{"formula": "bare TiN(100) surface", "case": "reaction SiMe3(NMe2) → SiMe3* + NMe2* (SiMe3(NMe2) = (dimethylamino)trimethylsilane), A = 1.16 nm² per cell", "xc": "RPBE//r2SCAN+rVV10", "remark": "not checked against measurements", "reaction energy (from the separated reactants to the adsorbed products) [eV]": 1.78}
{"formula": "H atom transfer from adsorbed CNH to the Al-terminated Al3Ti(110) surface, leaving CN*", "xc": "rev-vdW-DF2", "remark": "not checked against measurements", "reaction energy (each species adsorbed separately) [eV]": -0.10}
{"formula": "the reaction CHC* + O* → C2* + OH* on Rh(111)", "xc": "r2SCAN+rVV10//rev-vdW-DF2", "remark": "not checked against measurements; the slab's lower magnetic state isn't used", "reaction energy (each species adsorbed separately) [eV]": 0.78}
{"formula": "elementary step CCCCHO* + O* → CCCCO* + OH* on Mo(110)", "xc": "optB88-vdW//rev-vdW-DF2", "remark": "not checked against measurements", "reaction energy (each species adsorbed separately) [eV]": 1.52}
{"formula": "model native oxide of W: a-WO3, 4.1 OH nm⁻²", "case": "reaction BuPO3H2 → O2P(OH)Bu* + H* (by O-H scission; BuPO3H2 = butylphosphonic acid), A = 1.46 nm² per cell", "xc": "r2SCAN+rVV10", "remark": "not checked against measurements; one patch of a glass that a learned potential made; the product is barely a minimum", "reaction energy (from the separated reactants to the adsorbed products) [eV]": -1.24}
{"formula": "elementary step Ru(CH2CHCH2)(CH2CHCH)* + * → Ru(CH2CHCH2)* + CH2CHCH* on Ru(0001)", "xc": "RPBE//rev-vdW-DF2", "remark": "this method puts whole depositions too far uphill", "reaction energy (each species adsorbed separately) [eV]": -0.29}
{"formula": "W(110) with 3.5×10¹⁴ Cl/cm² on its terrace", "case": "etch step *WOCl + *Cl → WOCl2(g) (the W is an adatom, and takes Cl from the terrace), surface area of 1.13 nm² per cell", "xc": "r2SCAN+rVV10", "remark": "not checked against measurements; the open-shell product is less sure", "reaction energy (to the separated products) [eV]": 6.34, "desorption energy of the gaseous product [eV]": 5.24, "desorption energy of the gaseous product (from its lowest adsorbed form found) [eV]": 5.52}
{"formula": "amorphous SiC:H dielectric whose H atomic fraction is 42% (represented by Si40C44H60)", "case": "reaction Si-C + H2O → Si-OH + H-C of one molecule with one Si-C bond, one Si–C bond (1.9 Å, chosen for a low saddle-point energy), Si under attack 4-fold coordinated by C, leaving C 4-fold by Si at 86°, 121° and 122° to the bond", "xc": "r2SCAN+rVV10", "remark": "this method missed its lab check on reaction energies; the glass is a bond-switching model", "reaction energy (from the free gas and the empty glass, negative if favourable) [eV]": 0.72}
{"formula": "Pt (111), bare", "case": "reaction Mo(cht)(CO)3 → C10H7MoO3* + H* (by C-H scission; Mo(cht)(CO)3 = tricarbonyl(cycloheptatriene)molybdenum), A = 1.07 nm² per cell", "xc": "r2SCAN+rVV10", "remark": "not checked against measurements; its electronic state is in doubt", "reaction energy (from the separated reactants to the adsorbed products) [eV]": -3.84}
{"formula": "reaction SiH2OC(CH3)(CHC(CH3)(O))* → SiHOC(CH3)(CHC(CH3)(O))* + H* on Sc/Si-terminated ScSi(010) (axes c < a < b)", "xc": "rev-vdW-DF2", "remark": "not checked against measurements; the program warned about an electronic state", "reaction energy (each species adsorbed separately) [eV]": -0.30}
{"formula": "decomposition of SiH2F* into SiH2* and F* over the Mo/Si-terminated (110) facet of MoSi2 in its tetragonal phase", "xc": "RPBE//rev-vdW-DF2", "remark": "not checked against measurements", "reaction energy (each species adsorbed separately) [eV]": 0.20}
{"formula": "H-transfer step from adsorbed OOH to the Cu(111) surface, OOH* → O2* + H*", "xc": "r2SCAN+rVV10//rev-vdW-DF2", "remark": "not checked against measurements", "reaction energy (each species adsorbed separately) [eV]": 0.37}